Computed values

Within HISS, Nb3Mo3PbGe in R3 is found to have a calculated E_g of 0.00 eV.